Crystal, Case, Method, Remark, ΔE_seg of the lowest-energy segregation site vs. the most stable bulk Ru site (negative = favourable) [eV]
F-decorated (112̄3)[11̄00] symmetric tilt grain boundary in hcp Ru, 1.21 solute atoms per nm², r2SCAN meta-GGA, this method missed its lab check, -2.09